First-principles data

1. MnIrCo4 (F-43m): r²SCAN+rVV10 density of states within about 0.2 eV of the Fermi level 0.681 states/eV per atom, spin polarisation near the Fermi level -63.68 %, largest spin moment on one atom 3.770 μB
2. Si5C3 (Amm2): r2SCAN meta-GGA (remark: doubtful: it relaxed to a cell whose proportions differ from the given one's by over 8%) density of states within about 0.2 eV of the Fermi level 0.231 states/eV per atom